First-principles data

Formula; System; Method; Remark; Result
a-SiOCN (11 at.% H, Si40O40N18C10H14 supercell); one Ar atom, lowest-energy site in one cell, centered 2.78 Å from the nearest atom of the pristine glass, shortest contact Ar–H 2.78 Å; PBE0-D3(BJ) on r2SCAN+rVV10 geometries; "not checked against measurements; the glass is a bond-switching model"; insertion energy (from the gas phase, negative when bound) -0.27 eV
excess Ga atom dissolved in porous OSG (SiCOH) at two methyl groups per three Si; total charge +1, EF halfway between the band edges, sample mean over cells with the metal at each cell's lowest-energy site; HSE06 on r2SCAN geometries; "not checked against measurements; the glass is a bond-switching model"; solution energy with a gas-phase Ga atom as reference -1.63 eV